Computed values

compound	symmetry	case	functional	result
C₈H₁₀FNO	P1̄	-	r²SCAN+D3(BJ)-ATM	formation energy per atom -0.4 eV/atom
Ag₂AsOF₅	Imm2	(001) plane strained biaxially by +2%, remaining dimensions unchanged	HSE06	mean nearest-neighbour (NN) spacing 1.864 angstrom; shortest F–neighbor distance in the first coordination shell 1.769 angstrom; largest F–ligand distance in the first coordination shell 1.816 angstrom